Computed values

r²SCAN run on AgY₂NaSe₄ (space group P2/m, no. 10), at 4 GPa finished: maximum first-shell bond length around silver = 2.885 Å, ΔV/V_0 = -6.519 %
r²SCAN run on AgCs₄I₃ (space group Cmmm, no. 65), at 2 GPa finished: maximum first-shell bond length around silver = 3.628 Å, ΔV/V_0 = -14.55 %
r²SCAN run on Ag₄S₃O₃ (space group P1, no. 1) finished: maximum first-shell bond length around silver = 2.348 Å
HSE06 run on Zn₃AgKO₄ (space group Cm, no. 8), +0.8% biaxial strain in the (010) plane finished: maximum first-shell bond length around silver = 2.341 Å, ε_zz (z normal to the (010) plane) = -0.677 %
r²SCAN run on AgScSSe (space group Cm, no. 8), -1% biaxial strain in the (010) plane finished: maximum first-shell bond length around silver = 2.862 Å, ε_zz (z normal to the (010) plane) = 0.746 %
r2SCAN+D3(BJ) run on AgNCO (space group P2₁/m, no. 11), -3% uniaxial strain along [100] finished: maximum first-shell bond length around silver = 2.115 Å, average strain perpendicular to the loading direction = 0.769 %
PBEsol run on KNaAg2C4N4 (space group P2/m), at 8 GPa finished: maximum first-shell bond length around silver = 2.005 Å, ΔV/V_0 = -30.73 %
r²SCAN run on Ag₅Hf (space group P4/mmm, no. 123), +2% biaxial strain in the (001) plane (remark: doubtful) finished: maximum first-shell bond length around silver = 3.020 Å
r²SCAN run on Al₂Ag₂Mg (space group C2/m, no. 12), at 1.5 GPa finished: maximum first-shell bond length around silver = 3.020 Å, ΔV/V_0 = -1.776 %
r²SCAN run on GaZn₂AgBa (space group Imm2, no. 44), at 3 GPa finished: maximum first-shell bond length around silver = 2.627 Å, ΔV/V_0 = -4.982 %